First-principles data

We ran DFT (PBEsol) on the (010) surface of InAlO3 (space group Cc) (9.1 Å film) (remark: doubtful: the cells may differ in a second way, such as a distortion that only some of them made, so their differences needn't come from the stated change) and found that its conduction band minimum below the vacuum level is 4.60 eV.